Calculated properties

C₁₄H₁₈ClNO₂ in P1̄ | r2SCAN+rVV10 | energy above hull 193 meV/atom | cohesive energy 4.69 eV/atom | density 1.36 g/cm³